{"formula": "CH2NH2* → CH2NH* + H* on Ni/Si-terminated NiSi(111)", "xc": "rev-vdW-DF2", "TS N···H distance (bond cleavage) [angstrom]": 1.46, "imaginary frequency of the transition state (magnitude, rigid slab) [cm-1]": 1217, "Bader charge on the adsorbate in the transition state (net) [e]": -1.21, "ZPVE correction to the forward barrier height [eV]": -0.19}
{"formula": "bare (0001) surface of α-Al2O3", "case": "Si atom (bonded to 3 H and N; one of 2 alike) of intact adsorbed trisilylamine, adsorbate coverage of 0.73 per nm²", "xc": "r2SCAN+rVV10", "remark": "at best metastable, as a reacted form is lower", "Si-H bond length (min) [angstrom]": 1.48, "distance from Si to its farthest bonded H neighbor [angstrom]": 1.49, "interatomic distance between bonded Si and N atoms [angstrom]": 1.77, "height relative to the topmost heavy atom of the surface before adsorption [angstrom]": 3.1}
{"formula": "methylated amorphous SiO2 with 2.8 Si-CH3/nm² and 1.4 OH/nm² (model of SiOCH)", "case": "reaction C4H10O3P* + H2 → BuPO3H2 + H* at a full inhibitor layer of butylphosphonic acid (bound by BuPO3H2 + OH* → PC4H10O3* + H2O; 0.7 per nm²), cell footprint 1.45 nm², gas pressure set to 10 Pa", "xc": "transition-state theory on ωB97M-V//r2SCAN+rVV10", "remark": "r2SCAN+rVV10 missed its lab check on layers' densities and losses; one patch of a glass that a learned potential made; the slab may have a lower form", "Ea(from adsorbed state, 250 °C) in the Arrhenius rate law [eV]": 1.89, "log10 k_fwd (k_fwd in s⁻¹, adsorbed reactant) at 250 °C": -7.8, "log10(k_−1/s⁻¹) for the reverse step at 250 °C": 5.1, "Arrhenius activation energy for product desorption into the gas phase at 250 °C [eV]": 0.58, "log10 k_des (k_des in s⁻¹) for the gaseous product at 250 °C": 12.5, "log10 of the reaction probability per surface collision at 250 °C": -20.9}
{"formula": "bare Ir(111)", "case": "surface Ir atom (bonded to 9 Ir, and to Cl of the adsorbate; level with the adsorbate-free surface's top heavy atom; one of 6 alike) beside reacted SnCl4 (split into Cl3Sn (on Ir) and Cl (on Ir)), coverage 0.98 per nm²", "xc": "RPBE ΔSCF on r2SCAN+rVV10 geometries", "remark": "its lab check passed, but had no case like this; other products may be lower", "Ir 4f7/2 core-electron binding energy (CEBE) from EF on a scale anchored to one measured line [eV]": 60.48, "EB(Ir 4f7/2) − EB(substrate Ir 4f7/2) [eV]": -0.33}
{"formula": "InGaZnO4 quenched into the amorphous state at 3 K ps⁻¹", "case": "Ga atom (bonded to 4 O; to 5 O without the defect; 2.05 Å from the defect) at an O vacancy holding one H (charge -1; as H on metal; the missing O was bonded to 2 Ga and 1 Zn; nearest metals Zn at 1.4 Å, Ga at 1.4 Å, Ga at 2.0 Å, Zn at 3.4 Å and Zn at 3.7 Å)", "xc": "HSE06 on r2SCAN geometries", "remark": "such values missed their lab check; a learned potential made the glass; it may ionize in a larger cell; metals trap two of the electrons, and in HSE06 such forms are almost never as stable as charge +1", "NQCC C_Q for Ga-71 [MHz]": -27.7}
{"formula": "hydroxylated (-111) surface of monoclinic HfO2, bearing 2.3 terminal and 2.3 bridging OH groups per square nanometre", "case": "reaction O-H* + Ti(OiPr)4 → O-Ti(OiPr)3* + iPrOH (first ligand exchange), cell cross-section 1.31 nm² parallel to the surface", "xc": "ωB97M-V//r2SCAN+rVV10", "remark": "not checked against measurements", "adsorption energy before reaction (negative if bound) [eV]": -3.53, "net reaction energy including product desorption, from separated reactants to separated products [eV]": -3.21, "E_rxn with the gaseous product still adsorbed, relative to the separated reactants [eV]": -2.94}
{"formula": "MeNH2 adsorbed on bare Ru(0001)", "case": "associative (non-dissociative) adsorption at 0.99 nm⁻²", "xc": "vdW-DF2", "remark": "the same calculation in r2SCAN+rVV10 missed its lab check", "adsorbate binding energy Eb (more negative = stronger binding) [eV]": -1.05}
{"formula": "ZnO (P63mc) at a doping level of 2.6×10²¹ cm⁻³ (6.25% substitution of Zn by Zr)", "case": "neutral dopants arranged periodically, fixed undoped r2SCAN cell, without spin-orbit interaction", "xc": "LAK on r2SCAN geometries", "remark": "not checked against measurements", "ΔE_VBM (doped minus undoped, host cores aligned) [eV]": 0.046, "Bloch spectral weight of the VB edge [%]": 67, "Zr character of the VBM [%]": 0.1, "ΔE_CBM (doped minus undoped, host cores aligned) [eV]": -0.083, "Bloch spectral weight of the CB edge [%]": 94, "zirconium character of the conduction band edge [%]": 2.3}